Crystal; System; Method; Remark; Vibrational frequency of S in the fixed host (lowest of three modes) [cm⁻¹]; Vibrational frequency of S in the fixed host (middle of three modes) [cm⁻¹]; Vibrational frequency of S in the fixed host (highest of three modes) [cm⁻¹]
S adsorbed on Mo(100); 1.3 S atoms/nm², most stable site; rev-vdW-DF2; -; 228; 229; 241
surface-bound S atom on the Si-terminated ZrSi2(021) slab; axes c < a < b, 1.6 S atoms/nm², most stable site; rev-vdW-DF2; -; 195; 207; 349
an extra S atom in amorphous Ta36Si14N50; in one cell, at the highest saddle of the easiest endless path, with nearby atoms Si 2.03, Ta 2.34, Ta 2.61, Ta 2.63 Å away; r2SCAN; "a learned potential made the glass; no mode is imaginary here, as the unstable one also moves the host"; 250; 308; 527